Computed values

Calculations on F diffusion into the Si-terminated (112) surface of tetragonal WSi2 (1.2 × 10¹⁴ F atoms/cm², migration from the most favorable site no deeper than 2.15 Å to the most favorable one 2.15–4.3 Å deep) with rev-vdW-DF2 (remark: not checked against measurements) yield a pre-exponential factor k_0 of the rate coefficient at 300 °C of 4.8e+12 s⁻¹.
Calculations on Si migration toward the interior of θ-CuAl2 at its Al-terminated (001) surface (1.4 Si atoms/nm², from its most stable site on the surface to that 2.15 to 4.3 Å deep) with rev-vdW-DF2 (remark: not checked against measurements; a whole plane shifted sideways, so it may depend on the slab's size; a lower route may have been missed; rough, as the saddle is mainly a motion of other atoms; the saddle leads to a state with a displaced host atom) yield a pre-exponential factor k_0 of the rate coefficient at 300 °C of 4.2e+12 s⁻¹.